DFT results

## 2×1-reconstructed (100) face of silicon with one hydrogen atom chemisorbed on every dimer atom, band of the Si-H stretch of SiH bonded to three Si (one mode per cell) at the reacting site before the step Si-H* + AlMe3 → Si-AlMe2* + CH4, 1.2 nm² cell
rev-vdW-DF2 results
remark: not checked against measurements
I_IR per cell (E ⊥ surface): 17 km/mol